Task: estimate the r2SCAN+rVV10 result for the orthorhombic SmSnBi(150) surface (space group Cmcm).
Answer: E_vac − EF 4.01 eV

Q: What does HSE06+D3 give for t-lanthanum orthovanadate?
A: The magnetization M is 0.00 μB/atom.